formula	space group	system	method	result
Mg4SeTe3	I-42m	+0.8% biaxial strain in the (001) plane	r2SCAN	unit cell dimension a 6.389 Å; cell length c 12.51 Å; ρ 3.636 g cm⁻³; mean nearest-neighbour (NN) spacing 2.678 Å; smallest first-neighbour distance of magnesium 2.607 Å; longest Mg bond length in the first coordination shell 2.810 Å
Ga$_{2}$MgO$_{4}$	Cmcm	-	r2SCANh	calculated E$_{gap}$ 4.5 eV
TiHfGe$_{2}$O$_{8}$	I$\bar{4}$	at a pressure of 2 GPa	r2SCAN	calculated E$_{gap}$ 3.1 eV
Zn$_{2}$CdMgS$_{4}$	P$\bar{4}$2m	-	evGW0@r2SCAN	calculated minimum direct energy gap 3.622 eV